First-principles data

We ran r2SCAN on a (100)-oriented Nb₄N₅ surface in I4/m (d_slab = 3.4 Å) and found that its workfunction is 3.03 eV. We ran PBEsol on a neutral Zn vacancy (site 4 of 5) in Mg3Zn5O8 in R3m (48-atom cell) (remark: doubtful: the moment doesn't fit the electron count, so bands are partly filled on this k-mesh) and found that its total magnetic moment per cell is 1.75 μB and its maximum local spin moment is 0.324 μB. We ran HSE06 on Fe₃Al₂ in Fdd2 (remark: doubtful: it includes the strain energy of another functional's geometry) and found that its heat of formation is -0.08 eV per atom. We ran LDA on Zn15CdS10Te6 in Cm (close pair) (remark: doubtful: it includes the strain energy of another functional's geometry) and found that its pair interaction energy (negative = attractive) is -0.015 eV. We ran WC on a (112̄0)-oriented barium nitride hydride surface in P3̄m1 (d_slab = 9.6 Å) and found that its ionisation energy is 1.95 eV. When Ti2W2AlC3 in P-6m2 is calculated with r2SCAN, the average DOS within approximately ±0.4 eV of the Fermi level is 0.495 states/eV per atom. When the (100) surface of KGeNO in Pca21 (8.6 Å film) is calculated with PBEsol, the surface energy σ is 0.86 J m-2. When Ge substituting for Ga (site 2 of 2) in Ga3AlAs4 in Pmm2 (1 in 12) is calculated with PET-MAD-S 1.6 (machine-learned potential), the substitution energy E_sub is 0.96 eV. We ran PBEsol on a (010)-oriented AgCuSnTe₃ surface in P2₁/m (d_slab = 8.6 Å) and found that its mean NN distance is 2.646 Å, its geometric slab thickness excluding atomic radii is 7.517 Å and its closest atom–atom distance is 2.477 Å. When a substitutional nitrogen impurity at the carbon site in V₃Al₂C in P4₁32 (1/4 substitution) is calculated with optB86b-vdW, the average DOS within approximately ±0.4 eV of the Fermi level is 0.556 states/eV per atom. We ran TPSS on ordered Cs₀.₅Rb₀.₅KPtTe₂ in C2 (remark: doubtful) and found that its m_e* is 0.45 mₑ. We ran PBEsol on KZrTe2 in R3m and found that its average DOS within approximately ±0.4 eV of the Fermi level is 0.492 states/eV per atom. We ran HSE06 on a substitutional gold impurity at the platinum site (site 1 of 2) in Ni3Ti-type TiPt₃ (1/24 substitution) and found that its substitution energy E_sub is 1.19 eV. When ordered ZrAgSi₁.₂₅Ge₀.₇₅ in I4̄2m is calculated with PET-OMAD-S (machine-learned potential), the volume per atom is 16.9 Å^3/atom. When MgAg₂GeS₄ in I4̄ is calculated with HSE06, the theoretical largest energy gap near the Fermi level is 2.453 eV and the theoretical energy of the lowest unoccupied state relative to the highest occupied state is 2.453 eV. We ran HSE06 on a substitutional calcium impurity at the barium site in Ba₂CdWO₆ in I4/m (1/6 substitution) and found that its theoretical largest energy gap near the Fermi level is 4.652 eV and its theoretical energy of the lowest unoccupied state relative to the highest occupied state is 4.652 eV. When a substitutional sodium impurity at the strontium site (site 1 of 2) in BaSr₂Cu in R3m (1/14 substitution) is calculated with WC (remark: doubtful: it includes the strain energy of another functional's geometry), the substitution energy E_sub is 0.39 eV. When a (100)-oriented ordered ZrIn₀.₅Al₀.₅ surface in I4̄m2 (d_slab = 4.1 Å) is calculated with TM, the average DOS within approximately ±0.2 eV of the Fermi level is 0.775 states/eV per atom. When Ti₃TaCo₈ in P4̄m2 is calculated with PBEsol, the average DOS within approximately ±0.4 eV of the Fermi level is 1.402 states/eV per atom, the spin polarisation of the electronic states near the Fermi level is -5.15 % and the maximum local spin moment is 0.162 μB. When Sc₄SiPS₂ in I4̄m2 is calculated with HISS, the theoretical VBM–CBM gap is 0.00 eV. When a sheet of Pt2Se3Te in Pm (1 layer) is calculated with rVV10 (remark: doubtful), the ionisation energy is 5.13 eV. When the (100) surface of Ta2NbSi2 in P4/mbm (13.4 Å film) is calculated with PBEsol, the average DOS within approximately ±0.2 eV of the Fermi level is 0.614 states/eV per atom. We ran r2SCAN on a substitutional tellurium impurity at the nickel site in nickel oxide in R3̄m (1/14 substitution) and found that its substitution energy E_sub is 6.16 eV. When Mg4Zn3Cd3Se8Te2 in Cm is calculated with SevenNet-l3i5+D3(BJ) (machine-learned potential), the E_mix (ref. Mg₂Zn₃Se₄Te and Mg₂Cd₃Se₄Te, both R3m) is -0.028 meV per atom. We ran HSE06 on a substitutional germanium impurity at the gallium site (next to 3 As and 1 Sb) in ordered In₀.₂Ga₀.₈As₀.₆Sb₀.₄ in R3m (1/12 substitution) (remark: doubtful: it includes the strain energy of another functional's geometry) and found that its substitution energy E_sub is 1.47 eV. When neutral carbon in an interstitial position in Au₂Cu₂Sn₃Bi in P3m1 (32-atom supercell) is calculated with r2SCAN, the average DOS within approximately ±0.4 eV of the Fermi level is 0.379 states/eV per atom. We ran PET-OMat-S (machine-learned potential) on HfZr₂Cr₂N₅ in C2/m and found that its heat of formation is -1.22 eV per atom. We ran WC on Mn substituting for Fe (next to 4 Co, 4 Fe and 4 Pd) in Fe5Co2Pd2Ni in P4/mmm (20% Mn) and found that its average DOS within approximately ±0.4 eV of the Fermi level is 0.896 states/eV per atom, its spin polarisation of the electronic states near the Fermi level is -45.26 %, its total magnetic moment per cell is 19.49 μB and its maximum local spin moment is 3.307 μB. When BaAgF₅ in P1̄ is calculated with PBEsol, the volume per atom is 15.9 Å^3/atom. When CrFeIr₂ in Pmm2 is calculated with LDA, the average DOS within approximately ±0.4 eV of the Fermi level is 0.946 states/eV per atom. We ran HSE06 on Ti₄Ru₃ in R3̄ (remark: doubtful: it includes the strain energy of another functional's geometry) and found that its heat of formation is -0.81 eV per atom. We ran PET-OMat-S (machine-learned potential) on CrZrCN in R3m (remark: not the ground state) and found that its heat of formation is -0.72 eV per atom.